DFT results

| formula | symmetry | case | functional | remark | result |
|---|---|---|---|---|---|
| CuZnGaSe3 | Cm | (010) surface, 4.0 Å film | r²SCAN | - | calculated smallest direct gap 1.823 eV |
| Al2Ta3Zr3C4 | P3m1 | point defect v_{C} (q = 0) (site 4 of 4), 36-atom cell, from the pure elements | r²SCAN | - | formation energy 2.67 eV |
| ZrCu2Cs2Te4 | C222 | point defect Lu_{Zr}, 1 in 4 | BEEF-vdW | doubtful: it includes the strain energy of another functional's geometry | substitution energy 0.31 eV |
| (0001) W3Ti surface | R-3m | 3.7 Å film | GGA-PBEsol | - | surface energy 3.30 J/m² |
| VTi2HfSi8 | P1 | point defect Va_{Si} (q = 0) (next to 2 Hf, 2 Si and 4 Ti), 36-atom cell, from the pure elements | r²SCAN | - | formation energy 0.56 eV |
| RhCoNb6 | Pm-3 | - | MS0 | - | density of states within about 0.4 eV of the Fermi level 0.884 states/eV per atom |
| Au3PdV4Ti8 | Cm | - | PET-OMAD-S (machine-learned potential) | - | transverse speed of sound in a polycrystal 2.959 km/s; elastic Debye temperature 397.4 K |
| BaCo2B2 | I4/mmm | (101) surface, 13.7 Å film | MACE-MPA-0 (machine-learned potential) | - | surface energy 1.22 J/m² |
| MoTa7 | P2/m | point defect Ta_{Mo} (q = 0), 32-atom cell, Ta-rich | r2SCAN+SOC | doubtful: it includes the strain energy of another functional's geometry | formation energy -0.07 eV |
| CdCs2AsH | P2_1/m | - | r²SCAN | - | shortest distance between two atoms 1.887 Å |
| Al3NbTi2 | Cmmm | - | GGA-PBEsol | - | elastic Debye temperature 508.2 K |
| AuSnBi2 | Pmmn | (100) surface, 7.8 Å film | HSE | - | calculated band gap 0.00 eV |